Hf2V2W3 (R-3m) | r²SCAN | density of states within about 0.2 eV of the Fermi energy 1.096 states/eV per atom
LiAuSi2 (No. 187) | DFT-LDA (remark: doubtful) | lowest zone-centre optic mode frequency (negative when imaginary) 81.96 cm⁻¹
BaNi2P2 (No. 139), +3.6% biaxial strain in the (001) plane | vdW-DF | density of states within about 0.2 eV of the Fermi energy 0.741 states/eV per atom | energy relative to the unstrained structure 17.27 meV/atom | average in-plane normal stress (+ tensile, − compressive) 4.165 GPa
CuSn2 (No. 58) | WC | density of states within about 0.2 eV of the Fermi energy 0.397 states/eV per atom
Au2AsPO8 (No. 5), +2.4% uniaxial strain along [010] | GGA-PBEsol | static k value 6.0
Li2YO6I (No. 148), at 8 GPa | r²SCAN (remark: without LO-TO splitting) | highest Γ-point phonon frequency 800 cm⁻¹
FeIr7 (No. 225) | r²SCAN (remark: not the ground state) | net magnetic moment μ 0.54 μB/atom
GeSi10C (No. 156) | r²SCAN | formation energy 0.17 eV atom⁻¹
Sc3GeS2 (No. 164) | HSE | density of states within about 0.2 eV of the Fermi energy 0.276 states/eV per atom
BaRh3Al2 (P6/mmm), on the lattice of BaRh3Sn2 | r²SCAN | isotropically averaged Drude plasma energy 4.721 eV | intraband plasma energy for polarisation parallel to the basal plane 3.186 eV | c-axis Drude plasma frequency 6.824 eV | ⟨ρλ⟩ (orientational average) 14.49 10⁻¹⁶ Ω m² | resistivity–mean free path product in the basal plane 25.27 10⁻¹⁶ Ω m² | ρ0 × λ (∥ c) 7.814 10⁻¹⁶ Ω m²
NiSbAs (No. 14), on the lattice of IrSbAs | HSE | calculated VBM–CBM gap 0.00 eV
Mg2Ge4Te3Se3 (No. 8) | r²SCAN | formation energy -0.41 eV atom⁻¹
NaLiAg2HfS4 (No. 111), -2% biaxial strain in the (001) plane | evGW0@r2SCAN | calculated VBM–CBM gap 3.08 eV
K4Na2AsSb (No. 187) | DFT-LDA | effective mass of electrons 0.12 m0
Rh3AgGa2 (No. 10) | HISS | density of states within about 0.2 eV of the Fermi energy 0.317 states/eV per atom
CaZrPbO5 (P-1) | DD-RSH-CAM+SOC | calculated Eg^dir 4.245 eV
Sn3S2Se4 (No. 8), +0.5% biaxial strain in the (001) plane | TASK | calculated VBM–CBM gap 1.48 eV
ordered Mg0.4Cd0.6Se (No. 166) | TASK | calculated VBM–CBM gap 1.56 eV
CaIr2BP (No. 107) | r²SCAN | average volume per atom 15.5 Å³/atom
CaAl4As4Se (No. 160) | HSE | calculated VBM–CBM gap 1.94 eV
AgIn3As2S2 (P-4m2), at 3 GPa | PBEsol+D3+SOC | calculated VBM–CBM gap 0.00 eV
ordered MgAs0.5P1.5 (No. 5) | HSE | average volume per atom 22.1 Å³/atom
AlBAs2 (No. 115), +1% biaxial strain in the (001) plane | r²SCAN | energy relative to the unstrained structure 1.999 meV/atom | average in-plane normal stress (+ tensile, − compressive) 1.755 GPa
Ta6BSi2 (No. 189) | MACE-MPA-0 (machine-learned potential) | lowest zone-centre optic mode frequency (negative when imaginary) 70.10 cm⁻¹
RuIr3 (Pm-3m) | WC | density of states within about 0.2 eV of the Fermi energy 0.924 states/eV per atom | average Fermi velocity 6.421 10⁵ m/s
FrNS3 (No. 160) | HSE (remark: doubtful: the cell may not be fully relaxed) | calculated Eg^dir 0.964 eV
Na2AsPS4 (No. 1) | r²SCAN | mean separation ⟨d⟩ between phosphorus and its 3 closest neighbors 2.145 Å
NbMoPd (P4/nmm), +2% biaxial strain in the (001) plane, other dimensions held | GGA-PBEsol | lowest zone-centre optic mode frequency (negative when imaginary) 96.28 cm⁻¹
AgBO2 (No. 9) | GGA-PBEsol | direction-averaged hole mass mh (harmonic mean) 0.912 m0 | modulus of rigidity (Hill average) 11.69 GPa | Young's modulus E in the Hill approximation 30.52 GPa | νH 0.305 | isotropic aggregate VP 3.082 km s⁻¹
Mg2Zn2S3Te (Amm2), -2.4% uniaxial strain along [010] | PBE0+SOC | calculated Eg^dir 2.607 eV | energy relative to the unstrained structure 2.990 meV/atom | σ_uniaxial (tensile > 0) -1.705 GPa
Mg5ZnO6 (No. 187), at 2 GPa | GGA-PBEsol | lowest zone-centre optic mode frequency (negative when imaginary) 117.8 cm⁻¹ | direction-averaged lattice contribution to the thermal conductivity at room temperature 29.95 W m⁻¹ K⁻¹ | κL (⊥ c, 300 K) 28.68 W m⁻¹ K⁻¹ | lattice thermal conductivity in the c direction at room temperature 32.49 W m⁻¹ K⁻¹ | average κL at room temperature (isotopically pure) 31.27 W m⁻¹ K⁻¹
TaPd5 (No. 65), +2.4% biaxial strain in the (010) plane | HSE12s+SOC | density of states within about 0.2 eV of the Fermi energy 0.383 states/eV per atom | energy relative to the unstrained structure 12.26 meV/atom | average in-plane normal stress (+ tensile, − compressive) 4.948 GPa